According to GAM, the (100) face of YScCu (P4/nmm) (11.1 Å film) has a calculated band gap of 0.00 eV.
At the HSE06 level, the (10-10) face of BaNi2Si (P6_3/mmc) (13.9 Å film) shows a calculated band gap of 0.00 eV.